Calculated properties

Ta<sub>2</sub>Pb (space group No. 63) was studied in HSE06, where its computed electronic band gap equals 0.00 eV.